First-principles data

Compound  Space group  System  Method  Remark  Result
the second intermediate in the aqueous cleavage of the Si-N bond of Si(NH2)3-NH2 (a cluster model of silicon nitride) by HF2⁻  -  3 further explicit waters, etchant at 1 mol/L, associative path; at this point: adduct  B3LYP-D4/C-PCM  -  r(Si–N_leaving) 2.014 Å; silicon–fluorine distance in the new bond 1.725 Å; angle of the new bond relative to the bond to the leaving group 179 degrees
first transition state in the aqueous oxidation of the Ga-P bond of Ga(OH)2(H2O)-PH2 (a cluster model of GaP) by HO2⁻  -  3 further explicit waters, etchant at 1 mol/L, multistep oxidation; at this point: P-O forms and O-O breaks  B3LYP-D4/C-PCM  -  r(Ga–P_leaving) 2.363 Å; magnitude of the imaginary frequency ν‡ 540 cm⁻¹
gas-phase GeHF₂Cl fragmenting into GeHFCl and atomic fluorine  -  -  r²SCAN-D4//ωB97X-D3(BJ)  not checked against measurements  BDE(0 K) 5.28 eV
Si₂Ti  Fddd  substrate-free layer, 1.7 nm thick, parallel to the (001) plane, slab of 8 atomic planes, indexed with a shortest and c longest  RPBE on rescaled r²SCAN geometries  -  N(E_F) 0.514 states/(eV atom)
gas-phase abstraction Ru(chd)(CO)3 + H → Ru(cyclo[CH2CHCHCHCHCH])(CO)3 + H2  -  chd: 1,3-cyclohexadiene  PBE0-D3(BJ)//ωB97X-D3(BJ)  the same calculation in ωB97M-V missed its lab check on activation energies  ΔH‡(298 K) relative to separated reactants on the doublet surface -0.3 kJ/mol
a-Al₂O₃ (7.2 OH/nm²)  -  surface Al atom (bonded to 5 O, and to N of the adsorbate; 1.8 Å below the adsorbate-free surface's top heavy atom) beside intact adsorbed SiH(NMe2)3, surface concentration Γ = 0.90 nm⁻²  HSE06 ΔSCF on r²SCAN+rVV10 geometries  its lab check passed, but had no case like this; one small patch, and a learned potential made the glass; the surface is metastable, as it has a lower form  ΔE_B(Al 2p3/2) relative to the substrate line 0.67 eV
Si dangling bond backed by two O and one Si near the SiO₂/Si(110) interface  -  1.4 Å into the amorphous SiO2 from interface 1, total charge +1, reaction: Si-H + H on an anion → bare Si + H2  r²SCAN  one path at one site in one model; the same calculation in HSE06 missed its lab check  energy of the initial state with respect to a lone neutral dangling bond, a free H₂ molecule and a hole at the Si VBM -0.40 eV; transition-state energy relative to the isolated neutral dangling bond, gas-phase H₂ and a hole at the Si valence-band maximum -0.07 eV; energy of the final configuration relative to an isolated uncharged dangling bond, H₂ in vacuum and a hole at the valence-band maximum of silicon -0.38 eV
m-ZrO₂(1̄11) hydroxylated with 4.5 bridging OH nm⁻²  -  reaction C4H12NOSi* + H2 → C4H13NOSi + H* at a full inhibitor layer of bis(dimethylamino)dimethylsilane (bound by SiMe2(NMe2)2 + H* → SiC4H12N* + C2H7N; 2.3 per nm²), cell footprint 1.33 nm²  r²SCAN+rVV10  -  H–O separation at the saddle point for the bond that forms 1.24 Å; H–Zr separation at the saddle point for the bond that forms 2.05 Å; H-H distance at the transition state, for a bond that the reaction breaks 0.97 Å; lower limit of the transition-state imaginary frequency 515 cm⁻¹
amorphous Si3N4 with 4.3 NH2 and 4.3 NH per nm²  -  reaction Mo(CO)6 → Mo(CO)5* + CO at a full inhibitor layer of HCOOH (bound by HCOOH + NH2* → CHO2* + NH3; 4.3 per nm²), less one molecule per cell,, 1.16 nm² cell, gas at 10 Pa  transition-state theory on HSE06-D3(BJ)//r²SCAN+rVV10  not checked against measurements; its edge-sharing tetrahedra may be unusually reactive; one patch of a glass that a learned potential made; the slab has a lower form; with estimated vibrations  log10 of the forward rate constant from the adsorbed state (s⁻¹) at 250 °C 0.1
GeH₂ adsorbed on the α-cristobalite SiO₂ (101) surface (4.9 single silanols nm⁻²)  -  coverage 0.61 × 10¹⁴ cm⁻², molecular state  HSE06-D3//r²SCAN+rVV10  the same calculation in r2SCAN+rVV10 missed its lab check; at best metastable, as a reacted form is lower in r2SCAN+rVV10  E_ads (negative for stable adsorption) -1.00 eV
gaseous AuF2  -  name: gold difluoride  binary-encounter-Bethe (BEB) theory on Hartree-Fock orbitals with an ωB97M-V threshold  not checked against measurements; its ionization threshold is unsure; Hartree-Fock's electronic state may differ from DFT's  total electron-impact ionization cross section at the peak 6.65 Å²; electron energy E_max at peak ionization cross section 108 eV
hydroxylated monoclinic-phase HfO₂ (1̄11), OH site density 2.3 per nm² terminal plus 2.3 per nm² bridging  -  reaction O-Hf(C5H5)(NMe2)2* + O3 → O-Hf(NMe2)2(C5H5O3)* (oxidant's insertion; following O-H* + HfCp(NMe2)3 → O-Hf(C5H5)(NMe2)2* + HNMe2; the grafted Hf is bonded to two O of the surface), cell cross-section 1.31 nm² parallel to the surface  r²SCAN+rVV10  -  Bader charge on the reacting Hf atom in the transition state 2.43 e